Calculated properties

r2SCANh gives Ca2CuO2F2 [I4/mmm, no. 139] a max. atomic moment of 0.60 μ_B and a magnetic polarization J of 0.00 T. PBE gives VMn2B2C [Cmmm, no. 65] a calculated density of 6.30 g/cm³, a formation energy with respect to competing phases of 13 meV per atom, a cohesive energy of 6.08 eV atom⁻¹ and a density of states at the Fermi level of 0.58 per eV per atom.